Calculated properties

Crystal & Case & Method & Remark & Electric quadrupole coupling constant C_Q of the O-17 nucleus [MHz] \\
\hline
amorphous form of InGaZnO$_4$ & O atom (bonded to 1 In, 1 Ga and 1 Zn at 1.85 to 2.11 Å), quenched structure 7, no defects & LAK on r2SCAN geometries & such values missed their lab check; a learned potential made the glass & 5.36 \\